Calculated properties

With r²SCAN, we obtain for tetragonal Pd9Sn2Zr (P4/mmm) an absorption of a small sphere in water (400 to 700 nm) of 13 μm²/μm³ and an absorption of a small sphere in water (700 to 1350 nm) of 3.0 μm²/μm³. With r²SCAN, we obtain for monoclinic InMg8Rh2 (C2/m) an absorption of a small sphere in water (400 to 700 nm) of 16 μm²/μm³ and an absorption of a small sphere in water (700 to 1350 nm) of 3.8 μm²/μm³. With r²SCAN, we obtain for Ca4Pd3Zn (I4/mcm) an absorption of a small sphere in water (400 to 700 nm) of 31 μm²/μm³ and an absorption of a small sphere in water (700 to 1350 nm) of 5.8 μm²/μm³. Calculations on monoclinic AsBiSb2Y4 (P2/m) with r²SCAN+rVV10 yield an absorption of a small sphere in water (400 to 700 nm) of 12 μm²/μm³ and an absorption of a small sphere in water (700 to 1350 nm) of 4.6 μm²/μm³. Calculations on rhombohedral Ba2PPd6Sn (R-3m) with r²SCAN yield an absorption of a small sphere in water (400 to 700 nm) of 20 μm²/μm³ and an absorption of a small sphere in water (700 to 1350 nm) of 7.1 μm²/μm³. Calculations on rhombohedral LaO8Rh4 (R-3m) with r²SCAN yield an absorption of a small sphere in water (400 to 700 nm) of 4.7 μm²/μm³ and an absorption of a small sphere in water (700 to 1350 nm) of 1.7 μm²/μm³. With r²SCAN, we obtain for monoclinic Al2Au2Cu3 (C2/m) an absorption of a small sphere in water (400 to 700 nm) of 18 μm²/μm³ and an absorption of a small sphere in water (700 to 1350 nm) of 3.6 μm²/μm³. With r²SCAN, we obtain for orthorhombic InRh4Zr3 (Pmma) an absorption of a small sphere in water (400 to 700 nm) of 11 μm²/μm³ and an absorption of a small sphere in water (700 to 1350 nm) of 6.9 μm²/μm³. Calculations on ZrTi2Ta (P4/mmm) with r²SCAN yield an absorption of a small sphere in water (400 to 700 nm) of 16 μm²/μm³ and an absorption of a small sphere in water (700 to 1350 nm) of 4.7 μm²/μm³. With r²SCAN, we obtain for tetragonal Rh2Si2Sr (I4/mmm) an absorption of a small sphere in water (400 to 700 nm) of 18 μm²/μm³ and an absorption of a small sphere in water (700 to 1350 nm) of 7.0 μm²/μm³. Calculations on monoclinic AgBi2Se4 (C2/m) with r²SCAN+rVV10 yield an absorption of a small sphere in water (400 to 700 nm) of 6.5 μm²/μm³ and an absorption of a small sphere in water (700 to 1350 nm) of 5.6 μm²/μm³. Calculations on Ca4Zr3TaN8 (R-3m) with r²SCAN yield an absorption of a small sphere in water (400 to 700 nm) of 3.7 μm²/μm³ and an absorption of a small sphere in water (700 to 1350 nm) of 16 μm²/μm³. Calculations on orthorhombic Nb7Ta2Ti3 (Immm) with r²SCAN yield an absorption of a small sphere in water (400 to 700 nm) of 16 μm²/μm³ and an absorption of a small sphere in water (700 to 1350 nm) of 3.3 μm²/μm³. Calculations on tetragonal GeLi3Pd4 (I4/mmm) with r²SCAN yield an absorption of a small sphere in water (400 to 700 nm) of 21 μm²/μm³ and an absorption of a small sphere in water (700 to 1350 nm) of 4.8 μm²/μm³. With r²SCAN, we obtain for tetragonal As2LaNiRu (P4/nmm) an absorption of a small sphere in water (400 to 700 nm) of 14 μm²/μm³ and an absorption of a small sphere in water (700 to 1350 nm) of 6.1 μm²/μm³. With r²SCAN, we obtain for orthorhombic AgCa2Ga (Amm2) an absorption of a small sphere in water (400 to 700 nm) of 32 μm²/μm³ and an absorption of a small sphere in water (700 to 1350 nm) of 6.9 μm²/μm³. Calculations on orthorhombic OPtSc4Sn (Cmcm) with r²SCAN yield an absorption of a small sphere in water (400 to 700 nm) of 17 μm²/μm³ and an absorption of a small sphere in water (700 to 1350 nm) of 6.0 μm²/μm³. Calculations on rhombohedral InS8Zr4 (R-3m) with r²SCAN+rVV10 yield an absorption of a small sphere in water (400 to 700 nm) of 9.8 μm²/μm³ and an absorption of a small sphere in water (700 to 1350 nm) of 5.0 μm²/μm³. With r²SCAN, we obtain for LaAg2Al5 (Immm) an absorption of a small sphere in water (400 to 700 nm) of 10 μm²/μm³ and an absorption of a small sphere in water (700 to 1350 nm) of 4.0 μm²/μm³. Calculations on orthorhombic Cr3Ni (Cmmm) with r²SCAN yield an absorption of a small sphere in water (400 to 700 nm) of 8.8 μm²/μm³ and an absorption of a small sphere in water (700 to 1350 nm) of 3.1 μm²/μm³. With r²SCAN+rVV10, we obtain for monoclinic Pd2RhTe6 (C2/m) an absorption of a small sphere in water (400 to 700 nm) of 16 μm²/μm³ and an absorption of a small sphere in water (700 to 1350 nm) of 4.7 μm²/μm³. Calculations on hexagonal Ge3LaRh6Sb (P-6m2) with r²SCAN yield an absorption of a small sphere in water (400 to 700 nm) of 14 μm²/μm³ and an absorption of a small sphere in water (700 to 1350 nm) of 4.4 μm²/μm³. Calculations on tetragonal GeLaMgSi (I41/amd) with r²SCAN yield an absorption of a small sphere in water (400 to 700 nm) of 13 μm²/μm³ and an absorption of a small sphere in water (700 to 1350 nm) of 5.9 μm²/μm³. With r²SCAN, we obtain for Ti3TaN (C2/m) an absorption of a small sphere in water (400 to 700 nm) of 15 μm²/μm³ and an absorption of a small sphere in water (700 to 1350 nm) of 4.6 μm²/μm³.